Computed values

| Compound | Case | Theory | Remark | Ni Bader charge (ground state) [e] | Bader charge on core-ionised Ni, counting the hole's positive charge [e] |
|---|---|---|---|---|---|
| bare (010) surface of NiSi (space group Pnma, b < a and b < c) | surface Ni atom (bonded to 4 Si, and to Si of the adsorbate; level with the adsorbate-free surface's top heavy atom) beside reacted Si2H6 (split into H4Si2 (on Ni) and 2 × H (on Si)), coverage 0.89 × 10¹⁴ cm⁻² | r²SCAN on r²SCAN+rVV10 geometries | the thin slab distorts; the surface is metastable, as it has a lower form; other products may be lower | -0.43 | -0.07 |
| bare (110) face of NiAl | surface Ni atom (bonded to 6 Al and 4 Ni, and to C of the adsorbate; 0.1 Å below the adsorbate-free surface's top heavy atom; one of 2 alike) beside reacted ZnMe2 (split into CH3Zn (on Al and Ni) and CH3 (on Al and Ni)), coverage 1.08 × 10¹⁴ cm⁻² | r²SCAN on r²SCAN+rVV10 geometries | other products may be lower | -1.29 | -0.52 |